crystal, space group, method, average DOS within approximately ±0.2 eV of the Fermi level [states/eV per atom]
HfNbZrS6, "R3, #146", DFT (LDA), 0.512